DFT results

Ca₂Pt₆GaB (space group R3̄m) / r²SCAN / wavelength (dip in reflectance) 570 nm / reflectance (dip in reflectance) 52 %